DFT results

With revPBE, we obtain for a (110) slab of B2 MnV (8.0 Å thin film) (remark: doubtful: it includes the strain energy of another functional's geometry) a γ_surf of 2.97 J/m².
With DFT (PBEsol), we obtain for a Cu_Pt center in IrPt [No. 59] (substitution level 1/16) an energy of substitution of -0.08 eV.